| crystal | case | theory | remark | reaction energy with each species adsorbed separately [eV] |
|---|---|---|---|---|
| surface reaction cyclo[CH2CH2CH2CH2CHCH]* -> cyclo[CH2CH2CH2CHCHCH]* + H* on the (110) face of tetragonal MoSi2, Mo/Si-terminated | - | optB88-vdW//rev-vdW-DF2 | not checked against measurements | 0.38 |
| H loss from cyclo[C(CHC)CH(O)CHCHCH]* to the surface, giving cyclo[C(CHC)CH(O)CHCCH]* + H*, on Rh(100) | - | optB88-vdW//rev-vdW-DF2 | not checked against measurements | 0.61 |
| Al(CH3)ClI* → Al(CH3)Cl* + I* on the Al-terminated D0₂₃ ZrAl3(110) surface | - | rev-vdW-DF2 | this method puts whole depositions too far uphill | -0.18 |
| bond-breaking step CH3CH2OH* → CH2CH2OH* + hydrogen adatom on ruthenium (0001) with a preadsorbed PF3 density of 2.9 nm⁻² | 1.02 nm² cell | optB88-vdW//rev-vdW-DF2 | not checked against measurements | -0.02 |